formula  space group  system  experiment  method  remark  valence band maximum below the vacuum level [eV]
tetragonal SnO2 (tin(IV) oxide)  #87  (100) surface plane, 10.8 Å film  SnO2 (P42/mnm): ionisation energy = 7.9 eV (valence band maximum relative to vacuum)  PBE  -  7.22
rhombohedral In1 Sb1 Se3  #160  2D form, 1 layer  -  PBE+D3(BJ)  doubtful  5.31
orthorhombic HfZrO4 (hafnium zirconate)  #59  (010) surface plane, 3.6 Å film  -  PBE  -  6.21
CdSn2O3  C2/m  (100) surface, 4.6 Å film  -  vdW-DF-C09  -  4.34